| formula | symmetry | system | method | remark | result |
|---|---|---|---|---|---|
| Al2 Pd1 Pt3 Y2 | No. 156 | uniaxially strained by -1.5% along [0001] | vdW-DF2 | - | density of states within about 0.2 eV of the Fermi energy 0.523 states/eV per atom; strain-induced change in total energy 1.286 meV per atom; axial stress under uniaxial loading (tensile positive) -1.365 GPa |
| Sb1 Sr1 Zr1 | No. 139 | +3.6% biaxial strain parallel to (001) | DFT-PBEsol | - | density of states within about 0.2 eV of the Fermi energy 1.087 states/eV per atom; strain-induced change in total energy 21.18 meV per atom; mean biaxial stress (tension positive) 3.092 GPa |
| C2 N2 Nb1 Ti3 | No. 166 | constrained to the Zr₃NbC₂N₂ lattice | DFT-PBEsol | - | density of states within about 0.2 eV of the Fermi energy 0.471 states/eV per atom |
| Al3 Au3 Sc1 Zr2 | No. 38 | - | HISS+SOC | - | density of states within about 0.2 eV of the Fermi energy 0.262 states/eV per atom |
| Ag1 Cu2 Ga1 Te4 | No. 121 | - | rVV10 | - | density of states within about 0.2 eV of the Fermi energy 0.584 states/eV per atom |
| tin monosulfide | No. 63 | constrained to the ZnS lattice | DFT-HSE06 | - | density of states within about 0.2 eV of the Fermi energy 0.326 states/eV per atom; Fermi velocity averaged over the Fermi surface 6.203 10⁵ m/s |
| Mg3La3NiPd2 | P-62m | +1% biaxial strain in the (10-10) plane | DFT-HSE06 | - | density of states within about 0.2 eV of the Fermi energy 0.612 states/eV per atom; strain-induced change in total energy 0.917 meV per atom; mean biaxial stress (tension positive) 0.615 GPa |
| La2Cu2AlInGa4 | Pmm2 | - | DFT-PBEsol | - | density of states within about 0.2 eV of the Fermi energy 0.278 states/eV per atom |
| ScHf3C2Te2 | P3m1 | - | DFT-PBEsol | - | density of states within about 0.2 eV of the Fermi energy 0.304 states/eV per atom |
| In3 Ru2 Ti3 | No. 189 | - | LAK | - | density of states within about 0.2 eV of the Fermi energy 0.741 states/eV per atom |
| In2AgAu3Sn3 | P3m1 | - | WC | doubtful | density of states within about 0.2 eV of the Fermi energy 0.305 states/eV per atom |
| NbPd2Au | R-3m | - | DFT (LDA) | - | density of states within about 0.2 eV of the Fermi energy 0.749 states/eV per atom; Fermi velocity averaged over the Fermi surface 5.177 10⁵ m/s |
| MgZn2 | C2/c | +0.5% biaxial strain in the (001) plane | DFT (LDA) | - | density of states within about 0.2 eV of the Fermi energy 0.264 states/eV per atom |
| Ge4 Nb1 Ti2 Zr3 | No. 38 | under biaxial strain of +1.6% in the (100) plane, other dimensions fixed | DFT-r2SCAN | - | density of states within about 0.2 eV of the Fermi energy 0.746 states/eV per atom; strain-induced change in total energy 8.950 meV per atom; mean biaxial stress (tension positive) 5.019 GPa |
| Fe3Pd2Ni | C2/m | at 9 GPa | DFT-HSE06 | - | density of states within about 0.2 eV of the Fermi energy 0.435 states/eV per atom; spin polarisation in the vicinity of the Fermi level -45.47 %; largest on-site spin moment 3.316 μB |
| S6 Ta1 W2 | No. 8 | - | vdW-DF | doubtful: the average over energy may be far from the value at the Fermi level itself, and can even change the other way | density of states within about 0.2 eV of the Fermi energy 0.301 states/eV per atom |